Computed values

PBEsol on HSE06 geometries predicts that aluminum substituting for gallium paired with interstitial nitrogen (Al$_{Ga}$–N$_{i}$) in wurtzite GaN in P6$_{3}$mc (charge +2, spin 1/2, about C1 symmetry, nucleus: Ga with 4 N at 1.94 to 1.96 Å, 3.95 Å from the atom with the most spin) has a C$_{Q}$(⁶⁹Ga) of 6.05 MHz and a spin density integrated over the atom's Voronoi cell of 0.000 electrons.